DFT results

Compound & Method & Bulk modulus [GPa] \\
\hline
CsCl-type PdAl & r2SCAN & 172 \\